{"compound": "C6H4F2O", "space_group": "P212121", "method": "r2SCAN+rVV10", "elastic stiffness constant C11 [GPa]": 17.9, "elastic stiffness constant C12 [GPa]": 11.3, "elastic stiffness constant C13 [GPa]": 16.2, "elastic stiffness constant C22 [GPa]": 19.1, "elastic stiffness constant C23 [GPa]": 11.6, "elastic stiffness constant C33 [GPa]": 15.7}
{"compound": "Hg3Cd3P2Cl6", "space_group": "P-3m1", "method": "r2SCAN+rVV10", "average volume per atom [Å3/atom]": 26.0}